RPBE gives a single Nb adatom on Rh(111) (remark: the same calculation in r2SCAN+rVV10 missed its lab check on barriers) an E_a for hopping along the fast-diffusion direction of 0.362 eV.
GGA-PBEsol predicts that a single Pb adatom on Ru(10-10) (remark: the same calculation in r2SCAN+rVV10 missed its lab check on barriers) has an E_a for hopping along the fast-diffusion direction of 0.185 eV and an adatom migration barrier for hopping in the second most favorable direction of 1.023 eV.
r2SCAN+rVV10 gives an individual Hf atom on the (100) surface of W (remark: this method missed its lab check on barriers; the slab's magnetism may be an artefact) an E_a for hopping along the fast-diffusion direction of 1.287 eV, an adatom migration barrier for hopping in the second most favorable direction of 1.826 eV and an exchange diffusion barrier with a surface atom of 2.030 eV.
RPBE predicts that an isolated Cu adatom on Ag(111) under 3% biaxial tensile strain (remark: not checked against measurements) has an E_a for hopping along the fast-diffusion direction of 0.072 eV.
r2SCAN+rVV10 gives a single adsorbed Ga atom on θ-TaN(0001) bearing a full NH layer at the next N positions (remark: this method missed its lab check on barriers; the slab's magnetism may be an artefact; an idealized termination) an E_a for hopping along the fast-diffusion direction of 0.201 eV.
RPBE gives a single Ni adatom on Zr(0001) (remark: the same calculation in r2SCAN+rVV10 missed its lab check on barriers; the adatom is metastable, as it's lower once it enters or rearranges the surface; the program warned about an electronic state; the slab's magnetism may be an artefact) an E_a for hopping along the fast-diffusion direction of 0.195 eV.
r2SCAN+rVV10 gives a single Au adatom on Mg(0001) (remark: this method missed its lab check on barriers) an E_a for hopping along the fast-diffusion direction of 0.039 eV and an exchange diffusion barrier with a surface atom of 0.569 eV.
rev-vdW-DF2 gives a single Al adatom on monolayer WS₂ (remark: the same calculation in r2SCAN+rVV10 missed its lab check on barriers) an E_a for hopping along the fast-diffusion direction of 0.158 eV.